Calculated properties

r²SCAN+SOC run on Si7C (space group Pm), As substituting for Si (site 2 of 7), 1 in 28 finished: near-Fermi-level density of states (DOS, window half-width ≈ 0.4 eV) = 0.133 states/eV per atom
r2SCAN run on VSnO4 (space group I41md), (110) slab, 9.2 Å film finished: net spin moment = 0.17 Bohr magnetons per atom
PBEsol run on SrMgZnGa2 (space group I-4m2), (100) slab, 4.4 Å film finished: surface energy γ = 0.88 J m-2
LDA run on ordered Si0.5Ge0.5 (space group C2/m), (001) slab, 6.7 Å film, hydrogen-capped (remark: doubtful: the cell's symmetry or starting geometry may have kept it from a lower structure) finished: CBM depth below vacuum = 3.62 eV
BEEF-vdW run on VPt2Pd6 (space group Fmmm), neutral antisite vanadium on the Pd sublattice (next to 8 Pd, 3 Pt and 1 V), 27-atom cell finished: near-Fermi-level density of states (DOS, window half-width ≈ 0.4 eV) = 1.029 states/eV per atom
HSE06 run on Cu2HgGeS2Te2 (space group Fmm2), (110) slab, 11.6 Å film finished: CBM depth below vacuum = 4.38 eV
BEEF-vdW run on MnFeSi2 (space group P4/mmm), neutral Mn-on-Fe antisite, 32-atom cell, from the pure elements (remark: doubtful: it includes the strain energy of another functional's geometry) finished: E_f = 0.38 eV
PET-OMAD-S (machine-learned potential) run on ZrTaSeTe3 (space group P3m1), Vac_Te× defect (site 1 of 3), 24-atom cell, from the pure elements (remark: doubtful: it includes the strain energy of another functional's geometry) finished: E_f = 1.90 eV
GAM run on Cs2CaCl2I2 (space group I4/mmm), (100) surface, 13.5 Å film finished: ionization energy = 5.14 eV
r2SCAN run on Rh2B (space group Pnnm) finished: cell volume per atom = 11.9 Å3/atom
HSE06 run on NbCu2 (space group P63/mmc), (10-10) slab, 8.4 Å film finished: near-Fermi-level density of states (DOS, window half-width ≈ 0.2 eV) = 0.667 states/eV per atom
rMS-RPBEl run on ZrBi (space group P4/nmm), (001) slab, 12.5 Å film finished: computed E_g = 0.00 eV
PBEsol run on Ga5AlAsSb5 (space group P3m1), Vac_Ga× defect (site 2 of 5), 36-atom cell (remark: doubtful: the moment doesn't fit the electron count, so bands are partly filled on this k-mesh) finished: net spin magnetic moment per cell = 0.735 Bohr magnetons, largest on-site spin moment = 0.073 Bohr magnetons
r2SCAN run on MgTiCuIn (space group P4mm), (110) slab, 6.4 Å film finished: ⟨d_NN⟩ = 2.693 angstrom, separation of the film's two opposite outermost atomic planes = 4.735 angstrom, minimum interatomic distance = 2.512 angstrom
TM run on Zr6V5BiC2 (space group R3m), middle pair (remark: doubtful: the cells may differ in a second way, such as a distortion that only some of them made, so their differences needn't come from the stated change) finished: near-Fermi-level density of states (DOS, window half-width ≈ 0.4 eV) = 1.103 states/eV per atom
r2SCAN run on CaRu2C2 (space group I4/mmm), (100) slab, 7.5 Å film finished: surface energy γ = 1.49 J m-2
vdW-DF3-opt2 run on AgCu3 (space group P4/nmm), (100) slab, 8.2 Å film (remark: doubtful: it includes the strain energy of another functional's geometry) finished: surface energy γ = 1.59 J m-2
HSE06+D3 run on Bi2S2Se (space group R-3m), sheet, 1 layer finished: ionization energy = 6.84 eV
SG4 run on Pt2Cu3 (space group Pm), Pt_Cu× defect (site 1 of 6), 30-atom cell, Cu-rich (remark: doubtful: it includes the strain energy of another functional's geometry) finished: E_f = 0.14 eV
HSE06 run on BaMgAuAg (space group R3m), (11-20) slab, 4.7 Å film finished: computed E_g = 0.00 eV
r2SCAN run on ordered FrNa0.5Li1.5P (space group Pm) finished: effective mass of electrons = 0.20 mₑ
HSE06 run on AlHfNbO6 (space group P42nm) finished: computed largest gap near E_F = 4.063 eV, computed HOMO-LUMO energy gap ΔE_HL = 4.063 eV
PBEsol run on V3WCr (space group C2/m) finished: near-Fermi-level density of states (DOS, window half-width ≈ 0.2 eV) = 1.013 states/eV per atom, arithmetic mean of the Voigt and Reuss shear moduli = 65.33 GPa, Hill-averaged Young's modulus = 179.4 GPa, VRH Poisson's ratio = 0.373, longitudinal sound speed in the polycrystalline material = 5.715 km/s, polycrystalline transverse sound velocity = 2.575 km/s
PBEsol run on Cs3NbO8 (space group I-42m), Vac_Cs× defect (8-fold site), 24-atom cell, from the pure elements finished: E_f = 3.68 eV